formula; symmetry; system; method; result
Ti2CrCN2; Immm; -; optB88-vdW; calculated band gap 0.00 eV
Sc2Ni2Zn; Immm; (010) facet, 10.2 Å slab; DFT-HSE06; work function 3.48 eV
KCuC2; P4/mmm; -; MS2; hole mass (harmonic mean over directions) 1.102 m_e
CrIr3; Pm-3m; Pt-for-Cr substitution (Pt(Cr)), with 25% platinum; DFT-HSE06; "density of states within about 0.4 eV of the Fermi level 0.587 states/eV per atom; spin polarisation near the Fermi level 24.41 %; net spin moment of the cell 2.961 μB; largest spin moment on one atom 3.003 μB"